compound  space group  case  method  density of states within about 0.4 eV of the Fermi level [states/eV per atom]
Co2Al2PbSi  Imma, no. 74  in the unit cell of Co2Al2SiGe  r2SCAN meta-GGA  0.488